1. MoPI (space group P6$_{3}$mc, hexagonal), two-dimensional (2D) nanosheet, 2-layer stack: r²SCAN+rVV10 mean nearest-neighbor separation 2.560 Å, geometric thickness (center to center of the outermost atoms) 9.827 Å, average layer-to-layer distance 6.376 Å
2. AgHF2 (space group R-3m), (10-10) surface, 5.6 Å film: PBE+D4 electron affinity (EA) 5.44 eV
3. Hf3ZrS8 (space group P2/m): PBE+rVV10L (remark: doubtful: it includes the strain energy of another functional's geometry) ΔE$_{f}$ -1.63 eV/atom
4. Ga$_{3}$In$_{3}$Se$_{2}$Te$_{4}$ (space group Cm, monoclinic): PET-OMat-S+D3(BJ) (machine-learned potential) volume per atom 31.2 A^3/atom